| Formula | Symmetry | Case | Method | Remark | Result |
|---|---|---|---|---|---|
| Y5ZrN6 | C2/m | O_N defect (site 1 of 2), on 1 of 18 sublattice sites | LDA | - | DOS within ~0.4 eV of EF 0.155 states/eV per atom |
| Co4Pd | R-3m | - | optB88-vdW | - | magnetic moment 1.37 Bohr magnetons per atom |
| LaYIrGa | - | thin film exposing the (010) face, approximately 10 Å thick, indexed in the ordered unit cell, with Al on the outermost Ga sites | HSE06 | - | work function φ 2.92 eV |
| ZnIn4Ga5 | P1 | Cd_Ga defect (site 1 of 5), on 1 of 15 sublattice sites | PBEsol | - | DOS within ~0.4 eV of EF 0.394 states/eV per atom |
| CaMgGa2 | Fm-3m | - | r²SCAN | - | cell parameter a 6.969 Å |
| SrMnGe | P4/nmm | (100) surface, 7.9 Å film | PBEsol | - | work function φ 2.85 eV |
| YNi3AlB | P6/mmm | Va_Ni⁰ defect, 36-atom cell, μi = μi(pure element) | HSE06 | doubtful: it includes the strain energy of another functional's geometry | E_f 2.01 eV |
| Al3B3P4As2 | Cm | Ni_Al defect (site 1 of 3), on 1 of 6 sublattice sites | LDA | - | calculated HOMO-LUMO energy gap ΔEHL 0.000 eV |